DFT results

Au$_6$Ag$_2$Zn$_3$ (space group C2/m, no. 12), Pt-on-Ag substitution (PtAg), 1 out of 6
functional: DFT (r2SCAN)
mean distance from the doped site to its 12 nearest neighbours: 2.824 Å
change in volume per atom: -0.170 %

CrSnO$_2$ (space group P6$_3$/mmc, no. 194), Cu-on-Cr substitution (CuCr), 1 out of 8
functional: r2SCAN+rVV10
remark: doubtful: the run may have ended in a false, metastable or unconverged electronic or spin state
density of states within about 0.4 eV of the Fermi level: 0.186 states/eV per atom
spin polarisation near the Fermi level: -19.99 %
net spin moment of the cell: 21.68 μB

Cr2AgS4 (space group C2/m), (001) surface, 15.8 Å film
functional: DFT-PBEsol
net moment: 0.71 μB/atom

Nb$_3$Ni$_5$Sb$_5$ (space group C2, no. 5)
functional: BLYP
calculated widest gap near the Fermi level: 0.482 eV
calculated gap between filled and empty levels: 0.482 eV